DFT results

CdZn4SeTe4 (R3m)
functional: r²SCAN+D4
atomic volume: 28.3 A^3/atom

Cu2 Rh1 Ti1 (I4/mmm)
functional: r2SCAN
electron-phonon resistivity at 300 K: 19.5 micro-ohm cm